{"formula": "orthorhombic Mg-Ga compound MgGa", "sg": "Cmcm", "case": "(110) slab, thickness t = 11.0 Å", "xc": "HSE06", "remark": "doubtful", "average DOS within approximately ±0.2 eV of the Fermi level [states/eV per atom]": 0.164}
{"formula": "cubic LiNi₂Si (lithium nickel silicide)", "sg": "Fm3̄m", "xc": "r2SCAN+rVV10", "average DOS within approximately ±0.2 eV of the Fermi level [states/eV per atom]": 0.566, "mean Fermi speed [10⁵ m/s]": 5.162}
{"formula": "SrIrCuZn", "sg": "R3m", "case": "(11-20) surface, 6.4 Å film", "xc": "HSE06", "average DOS within approximately ±0.2 eV of the Fermi level [states/eV per atom]": 0.388}
{"formula": "tetragonal ordered LaSe₀.₈S₀.₂", "sg": "I4/mmm", "case": "(100) slab, thickness t = 4.2 Å", "xc": "r²SCAN", "average DOS within approximately ±0.2 eV of the Fermi level [states/eV per atom]": 1.521}
{"formula": "Cr-Pd-Cu compound CrPd₃Cu₃", "case": "(0001)-oriented slab, thickness: approx. 11 Å, indexing: ordered cell, substitution: V for outermost Cr", "xc": "HISS", "remark": "doubtful: the cells may be in different spin or electronic states, so their differences needn't come from the stated change", "average DOS within approximately ±0.2 eV of the Fermi level [states/eV per atom]": 0.170, "spin polarization around the Fermi energy [%]": 6.90, "largest local spin magnetic moment μ_spin [μ_B]": 3.859}
{"formula": "trigonal FMnSe", "sg": "P3m1", "case": "2D slab, 2L", "xc": "rVV10", "average DOS within approximately ±0.2 eV of the Fermi level [states/eV per atom]": 0.355, "spin polarization around the Fermi energy [%]": 99.74, "largest local spin magnetic moment μ_spin [μ_B]": 3.794}
{"formula": "Co3Ga2Al2", "sg": "R-3m", "xc": "LDA", "average DOS within approximately ±0.2 eV of the Fermi level [states/eV per atom]": 0.704}
{"formula": "Sc4C2SbTe", "sg": "P-6m2", "xc": "r²SCAN", "average DOS within approximately ±0.2 eV of the Fermi level [states/eV per atom]": 0.281}
{"formula": "monoclinic Ba-Mg compound Ba₅Mg", "sg": "C2/m", "xc": "PBEsol", "average DOS within approximately ±0.2 eV of the Fermi level [states/eV per atom]": 1.507, "shear modulus (VRH average) [GPa]": 6.85, "E_Hill [GPa]": 16.62, "ν_VRH": 0.213, "longitudinal wave speed c_L in a polycrystal [km/s]": 2.216, "S-wave velocity of the polycrystalline material [km/s]": 1.339}
{"formula": "trigonal CaLaPd₂As₂ (calcium lanthanum palladium arsenide)", "sg": "P3̄m1", "case": "(112̄0) slab, thickness t = 4.3 Å", "xc": "r²SCAN", "average DOS within approximately ±0.2 eV of the Fermi level [states/eV per atom]": 1.088}
{"formula": "Mn₈N (manganese nitride)", "case": "(111)-oriented slab, ~8 Å thick, outermost Mn replaced by Fe", "xc": "PBEsol", "remark": "doubtful", "average DOS within approximately ±0.2 eV of the Fermi level [states/eV per atom]": 1.111, "spin polarization around the Fermi energy [%]": -3.72, "largest local spin magnetic moment μ_spin [μ_B]": 2.614}
{"formula": "RbO2F2", "sg": "C2/m", "case": "(100) surface, 10.0 Å film", "xc": "HSE06", "average DOS within approximately ±0.2 eV of the Fermi level [states/eV per atom]": 0.490}
{"formula": "Ca-Ag-In compound CaAg₂In", "case": "(101̄0)-oriented slab, thickness: approx. 8 Å, indexing: ordered cell, substitution: Zn for outermost Ag", "xc": "HISS", "remark": "doubtful", "average DOS within approximately ±0.2 eV of the Fermi level [states/eV per atom]": 0.330}
{"formula": "orthorhombic WHg₂TlF₆ (tungsten mercury thallium fluoride)", "sg": "Immm", "case": "(001) slab, thickness t = 9.7 Å", "xc": "r2SCAN+SOC", "average DOS within approximately ±0.2 eV of the Fermi level [states/eV per atom]": 1.079}
{"formula": "monoclinic Y₃BiTe₂ (yttrium bismuth telluride)", "sg": "C2/m", "case": "(010) slab, thickness t = 13.0 Å", "xc": "PBEsol", "average DOS within approximately ±0.2 eV of the Fermi level [states/eV per atom]": 0.607}
{"formula": "tetragonal Hf-In-Ga compound Hf₂In₄Ga", "sg": "P4/mbm", "case": "(100) slab, thickness t = 5.0 Å", "xc": "PBEsol", "average DOS within approximately ±0.2 eV of the Fermi level [states/eV per atom]": 0.748}